Computed values

NbTaK<sub>2</sub>O<sub>6</sub> [P4/mmm], applied [100]–[001] shear of +3.6%; r2SCAN+rVV10 (remark: doubtful); electron effective mass 0.42 m0
ReTiS<sub>2</sub>Te<sub>2</sub> [P-6m2], under 1 GPa; LDA; DOS near E<sub>F</sub> (about ±0.2 eV) 0.772 states/eV per atom
dipotassium manganese tetrafluoride [I4/mmm]; PBEsol (remark: doubtful); calculated electronic band gap 1.1 eV
B2 ZnCu; PBEsol; DOS near E<sub>F</sub> (about ±0.2 eV) 0.243 states/eV per atom; mean Fermi speed 13.50 10⁵ m/s